monoclinic GaLuK2O4 (P2/m) by r²SCAN → formation energy per atom -2.4 eV atom⁻¹